tetragonal La2CuN2 (I4/mmm) | r²SCAN | E_form -1.17 eV atom⁻¹
monoclinic Nb8W2Mo (C2/m) | r²SCAN | Nb 4d PDOS per atom integrated over occupied states 4.2 | occupied Nb 4d band center relative to the Fermi level -1.85 eV | W 5d PDOS per atom integrated over occupied states 4.9 | occupied W 5d band center relative to the Fermi level -1.96 eV | Mo 4d PDOS per atom integrated over occupied states 5.3 | occupied Mo 4d band center relative to the Fermi level -1.86 eV